Simulation summary

PBEsol on HSE06 geometries gives Mg incorporated on the Ga sublattice adjacent to an interstitial H atom in zinc-blende GaAs (charge -1, spin 1/2, about Cs symmetry, nucleus: As with 3 Ga at 2.41 to 2.42 Å, 1 H at 2.55 Å and 1 Mg at 2.55 Å, 2.55 Å from the atom with the most spin) (remark: this charge is never the stable one; not fully relaxed) an arsenic-75 quadrupolar coupling constant C$_Q$ of -89.2 MHz and an atomic spin population (Voronoi partitioning) of 0.017 electrons.